Simulation summary

Rb2SnO2F2 [I4/mmm, No. 139] by r2SCAN+rVV10 → magnetic moment per atom 0.00 μ_B/atom
NaCaFeF6 [P312, No. 149] by r2SCAN+U (remark: the magnetic order is undecided) → magnetic moment per atom 0.00 μ_B/atom
EuRe4B4 [P4_22_12, No. 94] by GGA-PBE → magnetic moment per atom 0.73 μ_B/atom
CsAsF6 [R-3, No. 148] by HSE06 → magnetic moment per atom 0.00 μ_B/atom
BaPtIn2 [Cmcm, No. 63] by GGA-PBE → magnetic moment per atom 0.00 μ_B/atom
Fe3As [Pm-3m, No. 221] by r²SCAN → magnetic moment per atom 2.16 μ_B/atom
HeCoF3 [P4/mbm, No. 127] by HSE06 → magnetic moment per atom 0.00 μ_B/atom
RbU2O6 [Pmc2_1, No. 26] by r²SCAN → magnetic moment per atom 0.00 μ_B/atom
RbLiBe2Cl6 [C2/c, No. 15] by GGA-PBE → magnetic moment per atom 0.00 μ_B/atom
CdInAlTe4 [I-4, No. 82] by r²SCAN → magnetic moment per atom 0.00 μ_B/atom
Nb3N [R-3c, No. 167] by r²SCAN → magnetic moment per atom 0.00 μ_B/atom
Ho3Os [Pnma, No. 62] by r²SCAN (remark: 4f moments left out) → magnetic moment per atom 0.00 μ_B/atom
LiSr2AlO4 [I-4, No. 82] by HSEsol → magnetic moment per atom 0.00 μ_B/atom
AgYS2 [I4_1md, No. 109] by r²SCAN → magnetic moment per atom 0.00 μ_B/atom
K2NiCoCl6 [P2_1/c, No. 14] by r2SCAN+U+rVV10 → magnetic moment per atom 0.00 μ_B/atom
CuVSe3 [Pnma, No. 62] by r2SCAN+D4 (remark: the magnetic order is undecided) → magnetic moment per atom 0.00 μ_B/atom
CuSe2Br6 [P-1, No. 2] by r2SCAN+rVV10 → magnetic moment per atom 0.00 μ_B/atom
SrSe2O5 [P-1, No. 2] by r2SCAN+rVV10 → magnetic moment per atom 0.00 μ_B/atom
KPbBi [P63mc] by r2SCAN+rVV10 → magnetic moment per atom 0.00 μ_B/atom
α-MgSO4 by r²SCAN → magnetic moment per atom 0.00 μ_B/atom
baddeleyite-type NbON by r2SCAN+rVV10 → magnetic moment per atom 0.00 μ_B/atom
RbLi4F5 [Amm2, No. 38] by GGA-PBE → magnetic moment per atom 0.00 μ_B/atom
delafossite CuTaN2 [R-3m, No. 166] by r2SCAN+D4 → magnetic moment per atom 0.00 μ_B/atom
PaAu2Ge2 [C2/m, No. 12] by r²SCAN (remark: the magnetic order is undecided) → magnetic moment per atom 0.23 μ_B/atom